Simulation summary

Crystal & System & Functional & Remark & Result \\
\hline
non-crystalline HfO$_2$ with 6.7 surface OH groups per square nanometer & reaction O-H* + Hf(OiPr)4 → O-Hf(OiPr)3* + iPrOH (Hf(OiPr)4 = tetraisopropoxohafnium), surface cell area 2.39 nm² & r2SCAN+rVV10 & not checked against measurements; one patch of a glass that a learned potential made & reaction energy before product desorption, relative to the separated reactants -2.82 eV; ΔE$_r$ for non-interacting reactants going to non-interacting products -1.94 eV; ΔE, separated reactants → separated products, annealed surface -2.05 eV; ΔE$_{des}$ (gaseous product) 0.87 eV \\
non-crystalline Al$_2$O$_3$ with 7.2 surface OH groups per square nanometer & reaction C4H10O3P* + H2O → BuPO3H2 + OH* at a full inhibitor layer of butylphosphonic acid (bound by BuPO3H2 + OH* → PC4H10O3* + H2O; 5.4 per nm²), surface cell area 1.11 nm², p = 10 Pa & transition-state theory on optB88-vdW//r2SCAN+rVV10 & r2SCAN+rVV10 missed its lab check on layers' densities and losses; an upper limit; one patch of a glass that a learned potential made; other bonds change too; the loss may only thin the layer; the reference surface relaxed to a lower form; the slab has a lower form & log₁₀ of the net reaction rate per surface site (s⁻¹) at 150 °C, side reactions ignored -9.8; log₁₀ of the net reaction rate per surface site (s⁻¹) at 250 °C, side reactions ignored -6.4; log₁₀ of the net reaction rate per surface site (s⁻¹) at 350 °C, side reactions ignored -4.7; log₁₀ of the net reaction rate per surface site (s⁻¹) at 450 °C, side reactions ignored -4.0 \\